Simulation summary

TiPd (space group Pmma), on the lattice of TiAg
functional: PET-OMat-S (machine-learned potential)
remark: without LO-TO splitting
ω_max(Γ): 180 cm^-1

YLu3Sb2Te2 (space group Cm)
functional: r²SCAN+D3(BJ)-ATM
E_f: -1.37 eV atom⁻¹

gray tin (Sn), +1.6% [001] uniaxial strain
functional: GGA-PBEsol
N(E) within ~0.2 eV of EF: 0.073 states/eV per atom
strain energy Es: 0.896 meV/atom
applied uniaxial stress (σ > 0 for tension): 0.621 GPa

trigonal ordered In0.75Al0.25As0.5Sb0.5 (space group P3m1)
functional: GGA-PBEsol
Voigt–Reuss–Hill shear modulus: 22.86 GPa
Young's modulus E in the Hill approximation: 59.54 GPa
elastic modulus C11: 81.15 GPa
elastic modulus C12: 36.88 GPa
elastic modulus C13: 28.47 GPa
elastic modulus C33: 102.0 GPa

rock-salt NSc, +1.5% isotropic strain within the (110) plane
functional: r²SCAN
mass density: 4.203 g/cm^3
⟨dNN⟩: 2.259 angstrom
distance from scandium to the closest atom in its first coordination shell: 2.259 angstrom
longest Sc bond length in the first coordination shell: 2.283 angstrom
εzz (z normal to the (110) plane): -0.621 %
experimental value: unstrained NSc (cubic, Fm-3m): density = 4.21 g/cm³ (theoretical (fully dense) density)

rhombohedral AsB4PSb2 (space group R3m), -0.5% [11-20] uniaxial strain
functional: HSE
lattice parameter along the a axis: 3.497 angstrom
unit cell dimension c: 34.40 angstrom
mass density: 5.386 g/cm^3
⟨dNN⟩: 2.069 angstrom
distance from antimony to the closest atom in its first coordination shell: 2.179 angstrom
longest Sb bond length in the first coordination shell: 2.279 angstrom

monoclinic Fe5Ge (space group C2/m)
functional: PBEsol+DMFT
max. long-lived d moment (PM state): 2.262 μ_B
max. d-shell μ_inst: 2.565 μ_B

monoclinic B4N3P (space group Pm)
functional: GGA-PBEsol
volume per atom: 7.3 Å^3/atom

tetragonal NbNiSi (space group P4/nmm)
functional: GGA-PBEsol
N(E) within ~0.4 eV of EF: 0.686 states/eV per atom

monoclinic GeLi2SeTe (space group P21/m)
functional: HSE
theoretical band gap: 1.61 eV

tetragonal Ni2RuV (space group P4/mmm)
functional: MACE-MPA-0 (machine-learned potential)
E_f: -0.20 eV atom⁻¹

tetragonal Au2INa3 (space group P4/mmm)
functional: SevenNet-0 (machine-learned potential)
lowest zone-center optical phonon frequency (negative if imaginary): 23.45 cm^-1

trigonal ordered In0.375Ga0.625Se0.625S0.375 (space group P3m1), at 3 gigapascals
functional: r²SCAN+D3(BJ)
remark: without LO-TO splitting
ω_max(Γ): 336 cm^-1

trigonal C4GeMoW2 (space group P3m1), -1% isotropic strain within the (11-20) plane
functional: PET-OMat-S (machine-learned potential)
volume per atom: 12.7 Å^3/atom

tetragonal ordered BeSn0.5Si0.5P2 (space group I-4), +2% isotropic strain within the (001) plane
functional: optB86b-vdW
strain energy Es: 6.664 meV/atom
average of the two in-plane principal stresses (tension taken as positive): 2.865 GPa

cubic Co2LiSn (space group Fm-3m), fixed Co2FeSn cell
functional: HSE12s
remark: doubtful
lowest zone-center optical phonon frequency (negative if imaginary): 166.1 cm^-1

tetragonal ordered CdCuAs0.75P0.25 (space group I4mm)
functional: HISS
volume per atom: 17.4 Å^3/atom

trigonal BaBrHO (space group P3m1)
functional: GGA-PBEsol
volume per atom: 21.1 Å^3/atom

hexagonal AgAlCu2 (space group P-6m2)
functional: PET-OMAD-S (machine-learned potential)
E_f: -0.03 eV atom⁻¹

rhombohedral Cu3NbSeTe3 (space group R3m)
functional: r²SCAN
E_f: -0.42 eV atom⁻¹

rhombohedral GeP (space group R-3m)
functional: PBEsol+D3(BJ)
N(E) within ~0.2 eV of EF: 0.089 states/eV per atom
ΔE relative to P-3m1: 46.43 meV/atom

cubic AlCuPtTi (space group F-43m)
functional: r²SCAN
bulk modulus: 180 GPa

monoclinic Se4SnY2 (space group C2/m)
functional: optB88-vdW
volume per atom: 30.2 Å^3/atom

tetragonal ordered Pd3AuZn1.5Cd0.5 (space group I4mm)
functional: rev-vdW-DF2
remark: doubtful: it includes the strain energy of another functional's geometry
E_f: -0.39 eV atom⁻¹